Simulation summary

Formula	Symmetry	Functional	Result
Fe₄Ge₂Lu	Pnnm	r2SCAN	theoretical band gap 0.00 eV
Dy₃NpRb₃S₈	R3̄m	r²SCAN+rVV10	electrons per atom (filled shells, Rb 4p) 6.0; band centre from the valence band top (filled shells, Rb 4p) -10.42 eV; electrons per atom (filled shells, Dy 5d) 1.8; electrons per atom (filled shells, Np 6d) 2.3; electrons per atom (filled shells, Np 5f) 3.9; band centre from the valence band top (filled shells, Np 5f) -0.51 eV